First-principles data

1. regular Si-O bond near the o-HfO2(100)/a-SiO2 interface, 0.6 Å into the amorphous SiO2 from interface 1, total charge 0, reaction: among the atoms of Si-O + H2O, a step that breaks Hf-O, Hf-O and O-H and forms Hf-O and O-H: DFT-HSE06 (remark: one path at one site in one model; a more direct path may be much lower; not checked against measurements) energy of the transition state with respect to the neutral site plus free H2O 1.02 eV
2. regular Al–O bond, near-interface, Al2O3 on Ge(001), 0.9 Å into the amorphous Al2O3 from interface 1, the upper (001) face of Ge against Al2O3, total charge 0, reaction: Al-O + H2O → Al-OH + H-O: DFT-HSE06 (remark: one path at one site in one model; an end point may not be fully relaxed; more than one step, with one saddle converged; not checked against measurements) energy of the transition state with respect to the neutral site plus free H2O 0.36 eV